When ordered GaSb$_{0.5}$P$_{0.5}$ in #122 is calculated with the study of doping limits (r2SCAN+rVV10, against HSE06's band edges), the n-type doping limit below the conduction band minimum is 0.12 eV, the p-type pinning energy relative to the VBM is -0.85 eV and the doping limit (lesser of n-type and p-type) is -0.85 eV.

When hydrogen in an interstitial position in CaCuIn$_3$ in #62 is calculated with r2SCAN, the binding energy E$_b$ of one inserted H atom is -0.09 eV, the relaxation volume of one H interstitial is 1.5 Å^3 and the net cell magnetic moment change ΔM for one added H atom is 0.00 μ_B.

We ran r2SCAN+U on Magnéli phase Ti$_9$O$_{17}$ and found that its D$_{calc}$ is 4.23 g cm⁻³ and its formation energy with respect to competing phases is 5 meV/atom.

We ran r2SCAN on fluorine in an interstitial position in Pt$_2$Ga$_2$Al in #164 and found that its binding energy E$_b$ of one inserted F atom is 2.32 eV, its relaxation volume of one F interstitial is 6.4 Å^3 and its net cell magnetic moment change ΔM for one added F atom is 0.00 μ_B.

When Ag$_3$TeS in #2 is calculated with r2SCAN+rVV10, the V/N is 22 Å3/atom.

When Sr$_{12}$Co$_5$SnSi$_{12}$O$_{42}$ in #1 is calculated with r2SCAN+U (remark: the magnetic order is undecided), the net magnetization is 0.0 μ_B/atom.

We ran r2SCAN+rVV10 on a (1 0 1)-oriented surface of BaSn$_2$Cl$_6$ in #14 and found that its semilocal IP is 6.56 eV and its electron affinity χ from a semilocal functional is 2.76 eV.

When Sc$_3$SbO in #221 is calculated with r2SCAN+rVV10, the ΔE$_f$ is -1.6 eV atom⁻¹.

When NaPd2Si2 in I4/mmm is calculated with r2SCAN, the elongation of the Wulff shape is 1, the particle flatness (Wulff model) is 1.17, the percentage of total facet area from the dominant form in the equilibrium morphology is 35.2 %, the area-weighted mean surface energy from the Wulff construction is 0.92 J m⁻², the formation energy of a 5 nm nanoparticle is -0.368 eV atom⁻¹ and the equilibrium morphology sphericity is 0.95.

We ran r2SCAN+rVV10 on AgGaGe$_2$Se$_6$ in #9 and found that its V/N is 26 Å3/atom.

We ran r2SCAN on a (3 1 1)-oriented surface of ZrZn$_3$ in #221 (remark: perhaps lowered by a distortion) and found that its surface energy is 1.6 J m⁻².

We ran r2SCAN on Ti$_2$NbSn in #63 and found that its net magnetization is 0.0 μ_B/atom.